Simulation summary

B2 MnRh, (110) in-plane biaxial strain of +0.8% by GGA-PBEsol → DOS near EF (about ±0.2 eV) 0.773 states/eV per atom, average electron speed at the Fermi level 4.054 10⁵ m/s, DOS spin polarization near EF 77.43 %, highest spin magnetic moment among all atomic sites 3.445 μB, ΔE vs. the undeformed cell 2.098 meV atom⁻¹, average of the two in-plane principal stresses (tension taken as positive) 3.016 GPa [observed: unstrained MnRh (tetragonal CuAu (L1_0) type, P4/mmm): ordered moment 2.3 μB (for Mn, 77 K, neutron diffraction)]
NbTiSSe3 (No. 156) by GFN1-xTB (tight binding) (remark: doubtful: it relaxed to a cell whose proportions differ from the given one's by over 8%) → DOS near EF (about ±0.2 eV) 1.253 states/eV per atom
SrCaZnGa (No. 216) by HSEsol → DOS near EF (about ±0.2 eV) 0.504 states/eV per atom, VRH shear modulus G 22.95 GPa, Young's modulus E in the Hill approximation 56.56 GPa, C11 51.40 GPa, C12 27.09 GPa, C44 35.08 GPa
Ti4NiCu3 (No. 99) by WC → DOS near EF (about ±0.2 eV) 0.627 states/eV per atom
Sc2SnSe (No. 166) by r²SCAN (remark: doubtful: it relaxed to a cell whose proportions differ from the given one's by over 8%) → DOS near EF (about ±0.2 eV) 0.348 states/eV per atom, average electron speed at the Fermi level 4.504 10⁵ m/s
LaAu3Ge (No. 8) by DFT-LDA → DOS near EF (about ±0.2 eV) 0.433 states/eV per atom
GaSi5 (No. 187), in the unit cell of GaAl5 by DFT-LDA → DOS near EF (about ±0.2 eV) 0.441 states/eV per atom
LaZnAuAg (No. 160) by HSE → DOS near EF (about ±0.2 eV) 0.649 states/eV per atom, average electron speed at the Fermi level 5.425 10⁵ m/s
Ag2Rh5 (No. 139), +1% [001] uniaxial strain by r²SCAN+D3(BJ)-ATM → DOS near EF (about ±0.2 eV) 1.106 states/eV per atom, ΔE vs. the undeformed cell 0.827 meV atom⁻¹, uniaxial tensile stress (negative in compression) 1.801 GPa
BaZnAl3 (No. 107) by r²SCAN+SOC → DOS near EF (about ±0.2 eV) 0.328 states/eV per atom
Co2NiGe2 (No. 160), at p = 4 GPa by HSE12 → DOS near EF (about ±0.2 eV) 0.300 states/eV per atom
Ti4In3 (No. 191) by GGA-PBEsol → DOS near EF (about ±0.2 eV) 0.537 states/eV per atom, VRH shear modulus G 73.95 GPa, Young's modulus E in the Hill approximation 180.7 GPa, C11 206.9 GPa, C12 58.99 GPa, C13 57.98 GPa